The point defect Bᵢ in monoclinic HfO₂ (charge +1, C1 symmetry, local vibrational mode: the 2nd highest of 2, an asymmetric O-B-O stretch) was studied in PBEsol at r2SCAN's lattice (remark: its lab check passed, but had no case like this), where its harmonic wavenumber equals 1010 cm-1.